Computed values

We ran PET-OMat-S (machine-learned potential) on Cr3Pd (Pm-3n, No. 223) and found that its longitudinal sound speed in the polycrystalline material is 4.683 km/s, its polycrystalline transverse sound velocity is 2.522 km/s and its Debye temperature from elastic wave velocities is 353.6 K.
We ran GGA-PBEsol on Sc5TiZn6 (Immm, No. 71) and found that its longitudinal sound speed in the polycrystalline material is 5.351 km/s, its polycrystalline transverse sound velocity is 2.976 km/s and its Debye temperature from elastic wave velocities is 380.5 K.
When AlB2-type CrB2 (P6/mmm) is calculated with GGA-PBEsol, the longitudinal sound speed in the polycrystalline material is 8.972 km/s, the polycrystalline transverse sound velocity is 5.056 km/s and the Debye temperature from elastic wave velocities is 859.8 K. When it is measured, the Debye temperature is 570 K (calorimetric, low temperature, acoustic modes only convention, low-temperature heat capacity).
We ran MACE-MPA-0 (machine-learned potential) on Ba4Al6O12Se (I-43m, No. 217) and found that its longitudinal sound speed in the polycrystalline material is 5.742 km/s, its polycrystalline transverse sound velocity is 3.177 km/s and its Debye temperature from elastic wave velocities is 391.4 K.